Pb2ZrTiO6 (space group P4mm), -3% biaxial strain in the (001) plane
functional: PBEsol
strain normal to the (001) plane: 7.547 %

ordered Hf0.5Zr0.5GeO4 (space group #82), -2% biaxial strain in the (001) plane
functional: r²SCAN
strain normal to the (001) plane: 1.816 %

Ag3CuNi2Sn2 (space group #115), -1.6% biaxial strain in the (001) plane
functional: PBEsol
strain normal to the (001) plane: 2.576 %

ZrTaCu2 (space group #99), +1% biaxial strain in the (001) plane
functional: PBEsol
strain normal to the (001) plane: -1.623 %

Pt2CuAl6 (space group #139), -0.75% biaxial strain in the (001) plane
functional: PBE
strain normal to the (001) plane: 0.894 %

InGa2PBi2 (space group #119), +1.5% biaxial strain in the (001) plane
functional: PBEsol
strain normal to the (001) plane: -1.664 %

Fe4RhCo3 (space group #123), -1.2% biaxial strain in the (001) plane
functional: PBEsol
strain normal to the (001) plane: 1.645 %

ThCr2Si2 (space group #139), +1% biaxial strain in the (001) plane
functional: PBEsol
strain normal to the (001) plane: -0.999 %

HfZr2GeO8 (space group #82), +1% biaxial strain in the (001) plane
functional: PBEsol
strain normal to the (001) plane: -0.657 %

ordered In0.25Ga0.25Al0.5N (space group #111), +1% biaxial strain in the (001) plane
functional: PBEsol
strain normal to the (001) plane: -1.199 %

BaSrTi2O6 (space group I4mm), +2.4% biaxial strain in the (001) plane
functional: r²SCAN
strain normal to the (001) plane: -2.173 %

alpha-cristobalite SiO2 (space group P41212), +2.4% biaxial strain in the (001) plane
functional: PBEsol
strain normal to the (001) plane: 1.063 %

RbCuAlN2 (space group P-4m2), +1.5% biaxial strain in the (001) plane
functional: PBEsol
strain normal to the (001) plane: -0.861 %

β-Sn-type indium(III) antimonide, +0.5% biaxial strain in the (001) plane
functional: r²SCAN
strain normal to the (001) plane: -0.408 %

CaMnFeP2 (space group #119), -1% biaxial strain in the (001) plane
functional: PBEsol
strain normal to the (001) plane: 1.043 %

anatase-type stannic oxide (space group #141), +2.4% biaxial strain in the (001) plane
functional: PBEsol
strain normal to the (001) plane: -2.469 %

KLaSn2O6 (space group I-42m), -0.75% biaxial strain in the (001) plane
functional: PBEsol
strain normal to the (001) plane: 0.558 %

Fe2Co3Cu3 (space group #99), +1.2% biaxial strain in the (001) plane
functional: PBE
strain normal to the (001) plane: -1.762 %

elemental iron (space group #139), -1% biaxial strain in the (001) plane
functional: PBE
strain normal to the (001) plane: 0.803 %

defect chalcopyrite CdGa2Se4 (space group I-4), -2% biaxial strain in the (001) plane
functional: r²SCAN
strain normal to the (001) plane: 2.325 %

InH2F (space group P4/mmm), -1.5% biaxial strain in the (001) plane
functional: PBEsol
strain normal to the (001) plane: 0.128 %

ordered SrZr0.5Ti0.5O3 (space group #124), +2% biaxial strain in the (001) plane
functional: PBEsol
strain normal to the (001) plane: -1.115 %

ordered Ba0.5Ca0.5TiO3 (space group #123), -0.75% biaxial strain in the (001) plane
functional: PBEsol
strain normal to the (001) plane: 0.476 %

Mn3Al (space group #139), -1% biaxial strain in the (001) plane
functional: PBEsol
strain normal to the (001) plane: 1.629 %

rutile germanium oxide (space group #136), +2.4% biaxial strain in the (001) plane
functional: PBE
strain normal to the (001) plane: -1.312 %

TiMoN (space group #119), +1.6% biaxial strain in the (001) plane
functional: r²SCAN
strain normal to the (001) plane: -1.573 %

lead titanium oxide (space group #99), +2.4% biaxial strain in the (001) plane
functional: LDA
strain normal to the (001) plane: -3.018 %

ordered Hf0.25Zr0.75O2 (space group #115), -4.5% biaxial strain in the (001) plane
functional: PBE
strain normal to the (001) plane: 2.654 %

ordered Ta0.5Nb0.5 (space group #129), -2% biaxial strain in the (001) plane
functional: PBE
strain normal to the (001) plane: 2.436 %

Ag2InSn (space group P4/mmm), +2% biaxial strain in the (001) plane
functional: PBEsol
strain normal to the (001) plane: -2.373 %

ordered Hf0.8Zr0.2N (space group #139), +1% biaxial strain in the (001) plane
functional: r²SCAN
strain normal to the (001) plane: -0.491 %

SrPbTi2O6 (space group #123), +1% biaxial strain in the (001) plane
functional: r²SCAN
strain normal to the (001) plane: -0.685 %